When Al–Ce co-doped polar o-phase HfO2 (Pca2_1) with Al on 6.25% and Ce on 3.12% of cation sites, compensated by vacancies on 1.56% of O sites (stress-free, one Hf29Al2CeO63 SQS, monodomain, 1 = long axis, 3 = polarization direction with fluorite as the nonpolar reference) is calculated with DFT-LDA (remark: not checked against measurements), the piezoelectric constant d33 is -3.6 pm/V, the piezoelectric constant d31 is -0.8 pm/V, the piezoelectric constant d32 is -2.4 pm/V, the piezoelectric constant d15 is -1.0 pm/V, the piezoelectric constant d24 is 9.7 pm/V and the piezoelectric constant d33,f of a clamped film (along c) is -4.64 pm/V.

We ran ωB97M-V/SMD//B3LYP-D4 on the aqueous etch step in which water breaks the Ge-H bond of SiGe (modeled as the cluster Ge(SiH3)2F-H) (associative pathway in pure water, 3 extra explicit H2O) (remark: this method missed its lab check; ωB97M-V's barriers for Ge and SiGe are far above those from measured etch rates) and found that its gas-phase electronic part of the Gibbs energy barrier at 25 °C is 140.6 kJ/mol, its continuum solvation part of the Gibbs energy barrier at 25 °C is -40.7 kJ/mol, its zero-point part of the Gibbs energy barrier at 25 °C is -9.6 kJ/mol, its thermal enthalpy part of the Gibbs energy barrier at 25 °C is -1.1 kJ/mol and its entropic (-TΔS) part of the Gibbs energy barrier at 25 °C is 46.3 kJ/mol.

When the reaction NbH3(Cp)* → NbH3* + (Cp)* on Si-terminated NbSi2(10-12) is calculated with harmonic transition-state theory on rev-vdW-DF2 (remark: this method missed its lab check on barriers; the surface itself rearranges; only an estimate, as no saddle converged), the log10 of the forward rate constant in s⁻¹ (200 °C) is -18.3, the log10 of the forward rate constant in s⁻¹ (300 °C) is -12.8, the log10 of the forward rate constant in s⁻¹ (400 °C) is -8.9 and the log10 of the backward rate constant in s⁻¹ (300 °C, per site at unit coverages) is 0.8.

When Sn on Rh's site at the 1/2⟨110⟩ edge dislocation in Rh (Fm-3m) (Burgers vector 1/2⟨110⟩, line along ⟨112⟩, glide plane (111), one defect per 9.3 Å of line) is calculated with DFT (PBEsol) (remark: the same calculation in r2SCAN missed its lab check in other metals), the binding energy to the dislocation (positive if they attract) is 0.68 eV.

We ran B2GP-PLYP-D3(BJ)//ωB97X-D3(BJ) on the gas-phase dissociative ionization e⁻ + 4-FC6H4NH2 → C6H5FN⁺ (SMILES [NH]c1ccc(F)cc1) + H + 2 e⁻ (parent molecule: 4-fluoroaniline) (remark: this method's mean absolute error is over its lab check's limit) and found that its thermochemical threshold energy at 0 K is 11.63 eV.

We ran r2SCAN meta-GGA on an In atom (bonded to 6 O; 2.54 Å from the defect) at interstitial H (charge +1; as a hydroxyl; nearest metals Ga at 2.4 Å, In at 2.5 Å, Ga at 2.7 Å, Ga at 2.8 Å and In at 3.2 Å) in amorphous In-Ga-Zn-O (In:Ga:Zn = 2:2:1) (remark: not checked against measurements; a learned potential made the glass; without the cell's charged background, about 0.2 eV higher per unit of positive charge; with the core hole its sign may differ) and found that its initial-state In 1s binding-energy shift (relative to its element's mean in the defect-free film) is 0.24 eV and its initial-state In 1s binding-energy shift (relative to the same atom without the defect) is 0.01 eV.

We ran HSE06 on r²SCAN geometries on an H atom (of a hydroxyl; nearest O at 0.992 and 1.81 Å; its O has In at 2.19 Å (which has 5 O), In at 2.34 Å (6 O), In at 2.37 Å (6 O)) at interstitial H (charge -1; as a hydroxyl; nearest metals In at 2.6 Å, In at 2.7 Å, In at 3.0 Å, In at 3.2 Å and In at 3.2 Å) in non-crystalline In2O3 (remark: such values missed their lab check, which had only other elements; a learned potential made the glass; it may ionize in a larger cell; metals trap two of the electrons, and in HSE06 such forms are almost never as stable as charge +1; includes a lasting rearrangement of the glass) and found that its quadrupole coupling C_Q of ²H is 0.218 MHz and its field-gradient asymmetry η is 0.08.

When a wurtzite-type AlN(0001) capacitor with N-terminated TiN(111) electrodes at zero bias (8 cation planes thick, rock-salt TiN strained to fit the film, abrupt single-domain model, at the interface that the polarization points toward) is calculated with r²SCAN+rVV10 (remark: not checked against measurements; an electrode reconstructed), the distance from the film's outermost cations to the electrode's first plane is 1.89 Å, the buckling of the electrode's first plane is 0.00 Å, the Bader charge of the nearer half of the electrode is -6.56 e/nm², the mean Bader charge of the film's outermost N is -2.39 e and the greatest height of the film's N beyond its outermost cations is -0.59 Å.

We ran r²SCAN+rVV10//rev-vdW-DF2 on the reaction Mo((CH3)3CN)2(N(CH3)2)2(g) + 2 NH3(g) → Mo(s) + 3 HN(CH3)2(g) + 3 CH3NCH2(g) (remark: this method missed its lab check, putting depositions too far uphill) and found that its electronic reaction energy is 4.81 eV, its reaction free energy with each gas at 1 bar (200 °C) is 2.18 eV, its reaction free energy with each gas at 1 bar (300 °C) is 1.69 eV and its reaction free energy with each gas at 1 bar (400 °C) is 1.20 eV.

When the reaction O(g) → O(surface) on Pt(111) + 3.7 O/nm² (adsorbed on the bare surface) (0.80 nm² surface cell) is calculated with rev-vdW-DF2//r²SCAN+rVV10 (remark: r2SCAN+rVV10 missed its lab check; r2SCAN+rVV10's magnetism here may be an artefact), the mean reaction energy (from zero up to this coverage) is -4.36 eV.

When gaseous [AlF3]2 (name: aluminium trifluoride dimer) is calculated with ωB97X-D3(BJ), the Al-Al distance is 2.736 Å and the shortest Al-F distance is 1.635 Å.

When a Zn atom (bonded to 4 O; 3.95 Å from the defect) at an O vacancy (charge 0; the missing O was bonded to 1 In and 2 Ga; nearest metals Ga at 1.5 Å, Ga at 1.6 Å, In at 2.3 Å, Zn at 3.1 Å and Ga at 3.4 Å) in amorphous In-Ga-Zn-O (In:Ga:Zn = 1:1:2) is calculated with r2SCAN meta-GGA (remark: not checked against measurements; a learned potential made the glass; with the core hole its sign may differ), the initial-state Zn 1s binding-energy shift (relative to its element's mean in the defect-free film) is 0.10 eV and the initial-state Zn 1s binding-energy shift (relative to the same atom without the defect) is -0.03 eV.